We ran HSE06 on AmKSe2 (No. 166) and found that its calculated least direct gap is 1.69 eV.